Simulation summary

r2SCAN on r2SCAN+rVV10 geometries gives an unsupported 6-cation-layer HfO2 (001) slab cleaved from the antipolar Pbca phase (hkl with respect to a = 10.0 Å, b = 5.2 Å, c = 5.0 Å, bare surfaces, 1 Si on Hf sites per 52 Å² supercell, dopants in cation layer 2 from the surface) (remark: the same calculation in r2SCAN+rVV10 missed its lab check; includes a lasting rearrangement of the host) a segregation energy from the film's middle (negative if favorable) of -1.418 eV per Si.